DFT results

Crystal & Space group & System & Method & Remark & Result & experimental value \\
\hline
CSi7 & R3 & - & PBEsol & - & crystallographic density Dx 2.783 g/cm^3; average distance from each atom to its closest neighbor 2.078 Å; a-axis lattice constant 8.751 Å; c-axis length 5.630 Å; mean distance d_avg of the 4 nearest atoms from the C site 1.962 Å & - \\
monoclinic InLiO & C2/m, No. 12 & - & PBE & - & crystallographic density Dx 4.504 g/cm^3; average distance from each atom to its closest neighbor 2.032 Å; a-axis lattice constant 6.419 Å; lattice constant b 7.230 Å; c-axis length 8.758 Å; lattice angle β of the conventional cell 91.41 ° & - \\
orthorhombic InB₄Ge & Pmmm, No. 47 & - & PBE & - & crystallographic density Dx 5.713 g/cm^3; average distance from each atom to its closest neighbor 2.085 Å; a-axis lattice constant 3.103 Å; lattice constant b 4.011 Å; c-axis length 5.388 Å; mean distance d_avg of the 12 nearest atoms from the In site 2.696 Å & - \\
monoclinic Pb₃P₂O₈ & C2, No. 5 & - & PBEsol & - & crystallographic density Dx 7.412 g/cm^3; average distance from each atom to its closest neighbor 1.752 Å; a-axis lattice constant 9.052 Å; lattice constant b 5.976 Å; c-axis length 7.348 Å; lattice angle β of the conventional cell 113.8 ° & Pb3P2O8 (low-temperature monoclinic, C2/c): density 7.43 g/cm³ (single crystal, X-ray density) \\
cubic WSe₃ & Pm3̄m, No. 221 & - & PBE+D3(BJ) & - & crystallographic density Dx 5.929 g/cm^3; average distance from each atom to its closest neighbor 2.451 Å; a-axis lattice constant 4.903 Å; minimum nearest-neighbour distance for W 2.451 Å & - \\
ScGaN2 & R-3m & - & PBEsol & - & crystallographic density Dx 5.749 g/cm^3; average distance from each atom to its closest neighbor 2.164 Å & - \\
trigonal Ce₂NAs & P3m1, No. 156 & - & PBEsol & - & crystallographic density Dx 6.126 g/cm^3; average distance from each atom to its closest neighbor 2.441 Å; a-axis lattice constant 3.969 Å; c-axis length 7.334 Å; average first-shell bond length around the Ce site 2.356 Å & - \\
tetragonal CsScNb₂O₇ & P4/mmm, No. 123 & - & PBEsol & - & crystallographic density Dx 4.865 g/cm^3; average distance from each atom to its closest neighbor 2.077 Å; a-axis lattice constant 3.824 Å; c-axis length 11.10 Å; mean distance d_avg of the 12 nearest atoms from the Sc site 2.575 Å & - \\
monoclinic InAl₇N₈ & Pm, No. 6 & - & PBE & - & crystallographic density Dx 3.837 g/cm^3; average distance from each atom to its closest neighbor 1.911 Å; a-axis lattice constant 5.518 Å; lattice constant b 3.176 Å; c-axis length 10.26 Å; lattice angle β of the conventional cell 90.01 ° & - \\
hexagonal LaAlSe₃ & P6₃/mmc, No. 194 & - & PBEsol & - & crystallographic density Dx 4.918 g/cm^3; average distance from each atom to its closest neighbor 2.570 Å; a-axis lattice constant 4.572 Å; c-axis length 15.03 Å; mean distance d_avg of the 6 nearest atoms from the La site 2.960 Å & - \\
ZrSiO4 & P21 & - & PBE & - & crystallographic density Dx 2.885 g/cm^3; average distance from each atom to its closest neighbor 1.759 Å; a-axis lattice constant 5.990 Å; lattice constant b 4.251 Å; c-axis length 8.288 Å; lattice angle β of the conventional cell 90.03 ° & ZrSiO4 (zircon (high), I41/amd): density 4.68 g/cm³ \\
orthorhombic ZrSnO₄ & Pnc2, No. 30 & - & r2SCAN & - & crystallographic density Dx 6.208 g/cm^3; average distance from each atom to its closest neighbor 2.035 Å; a-axis lattice constant 5.233 Å; lattice constant b 4.915 Å; c-axis length 5.697 Å; mean distance d_avg of the 4 nearest atoms from the Zr site 2.070 Å & - \\
BaGd & Pm-3m & -2% biaxial strain in the (001) plane & LDA & - & crystallographic density Dx 6.241 g/cm^3; average distance from each atom to its closest neighbor 3.711 Å; minimum first-shell coordination distance d_min of Gd 3.711 Å; longest Gd–neighbour distance in the first coordination sphere 3.711 Å; (001) out-of-plane strain 5.646 % & - \\
orthorhombic Mn₂RuCo & Pmmm, No. 47 & - & LDA & - & crystallographic density Dx 9.981 g/cm^3; average distance from each atom to its closest neighbor 2.430 Å; a-axis lattice constant 2.725 Å; lattice constant b 4.024 Å; c-axis length 4.095 Å; mean distance d_avg of the 14 nearest atoms from the Ru site 2.606 Å & - \\
hexagonal BP & P6̄m2, No. 187 & starting from the P6̄m2 structure & PBE+D3(BJ) & - & crystallographic density Dx 2.246 g/cm^3; average distance from each atom to its closest neighbor 1.846 Å; a-axis lattice constant 3.198 Å; c-axis length 6.976 Å; minimum nearest-neighbour distance for B 1.846 Å & BP (cubic, F-43m): density 2.97 g/cm³ (theoretical density) \\
tetragonal FeSb₂ & I4/mcm, No. 140 & - & PBEsol & not the ground state & crystallographic density Dx 8.727 g/cm^3; average distance from each atom to its closest neighbor 2.767 Å; a-axis lattice constant 6.393 Å; c-axis length 5.575 Å; minimum nearest-neighbour distance for Fe 2.767 Å & FeSb2 (seinajokite, marcasite type, Pnnm): density 8.27 g/cm³ \\
triclinic Sc₂Nb₂AuAg & P1̄, No. 2 & C2/m ordered phase & PBE & - & crystallographic density Dx 8.241 g/cm^3; average distance from each atom to its closest neighbor 2.884 Å & - \\
monoclinic Fe₂Co₂PdNi & Cm, No. 8 & - & LDA & - & crystallographic density Dx 9.838 g/cm^3; average distance from each atom to its closest neighbor 2.429 Å; a-axis lattice constant 7.905 Å; lattice constant b 3.509 Å; c-axis length 5.037 Å; lattice angle β of the conventional cell 107.5 ° & - \\
hexagonal MoSiC₂ & P6₃mc, No. 186 & - & LDA & - & crystallographic density Dx 5.451 g/cm^3; average distance from each atom to its closest neighbor 1.912 Å; a-axis lattice constant 3.070 Å; c-axis length 11.05 Å; mean distance d_avg of the 4 nearest atoms from the Mo site 2.027 Å & - \\
SiAl2 & P-3m1 & - & PBEsol & - & crystallographic density Dx 2.927 g/cm^3; average distance from each atom to its closest neighbor 2.724 Å; a-axis lattice constant 2.840 Å; c-axis length 13.33 Å; mean distance d_avg of the 12 nearest atoms from the Si site 2.753 Å & - \\
rock-salt CdSe & - & - & PBEsol & - & crystallographic density Dx 7.160 g/cm^3; average distance from each atom to its closest neighbor 2.810 Å; a-axis lattice constant 5.621 Å; minimum nearest-neighbour distance for Cd 2.810 Å & CdSe (P63mc): density 5.74 g/cm³ (300 K) \\
cubic LaB₆ & Pm3̄m, No. 221 & - & PBEsol & - & crystallographic density Dx 4.800 g/cm^3; average distance from each atom to its closest neighbor 1.847 Å; a-axis lattice constant 4.131 Å; mean distance d_avg of the 24 nearest atoms from the La site 3.035 Å & density 4.72 g/cm³ (cubic, CsCl type), a = 4.156 Å (cubic hexaboride) \\
Ru3NiSi8 & Pmmm & - & PBEsol & - & crystallographic density Dx 5.715 g/cm^3; average distance from each atom to its closest neighbor 2.366 Å; a-axis lattice constant 3.755 Å; lattice constant b 5.977 Å; c-axis length 7.593 Å; mean distance d_avg of the 8 nearest atoms from the Ru site 2.451 Å & - \\
tetragonal WS₃ & P4̄2₁m, No. 113 & - & PBE+D3(BJ) & - & crystallographic density Dx 3.870 g/cm^3; average distance from each atom to its closest neighbor 2.175 Å; a-axis lattice constant 11.33 Å; c-axis length 3.744 Å; minimum nearest-neighbour distance for W 2.130 Å & - \\